Task: estimate the ωB97M-V/SMD//B3LYP-D4 result for the transition structure of aqueous Mo-O bond scission by water in the MoO2(OH)-OMoO2OH cluster representing MoO3 (2 further explicit waters, in pure water, hydrolysis; at this point: Mo-O breaks).
Answer: Mo-O WBO (bond to leaving group) 0.06, IAO atomic charge at the Mo centre 1.95 e and IAO partial charge of the leaving oxygen atom -0.71 e

Q: What does ωB97M-V/SMD//B3LYP-D4 give for the first transition state in the aqueous cleavage of the Mo-O bond of MoO2(OH)-OMoO2OH (a cluster model of MoO3) by oxalic acid (3 further explicit waters, etchant at 1 mol/L, a path on which the metal first binds the new group; at this point: Mo-O forms)?
A: The Mo-O WBO (bond to leaving group) is 0.70, the IAO atomic charge at the Mo centre is 1.91 e and the IAO partial charge of the leaving oxygen atom is -0.76 e.